{"formula": "Au2PtCd3", "sg": "P4/mmm", "xc": "PET-OMat-S (machine-learned potential)", "cell volume per atom [A^3/atom]": 18.8}
{"formula": "CuInHf2O6", "sg": "R3", "xc": "r2SCAN+rVV10", "calculated largest energy gap near the Fermi level [eV]": 1.403, "calculated energy gap between occupied and unoccupied states [eV]": 1.403}
{"formula": "Rb2NbCl6", "sg": "Fm-3m", "case": "S substituting for Cl, 1 in 24", "xc": "r2SCAN+SOC", "substitution energy [eV]": 0.60}
{"formula": "FeAsTe(010) surface", "sg": "P2_1/c", "case": "12.1 Å film", "xc": "HSE06", "IP [eV]": 5.75}
{"formula": "BaLa2Zn3", "sg": "P4/mmm", "case": "(101) surface, 14.3 Å film", "xc": "HISS", "electronic density of states near the Fermi level (within about 0.2 eV) [states/eV per atom]": 0.771}
{"formula": "Bi2LaSb2", "sg": "Cmcm", "xc": "PBEsol", "cell volume per atom [A^3/atom]": 29.1}
{"formula": "Al3La3Si", "sg": "Imm2", "xc": "PET-MAD-S 1.6 (machine-learned potential)", "remark": "without LO-TO splitting", "highest phonon wavenumber at q = 0 (without LO–TO splitting) [1/cm]": 345}
{"formula": "PtSnTi2Se8", "sg": "C2/m", "case": "2D sheet, 2 layers", "xc": "HSE06+D3", "cleaving energy [J m-2]": 0.26}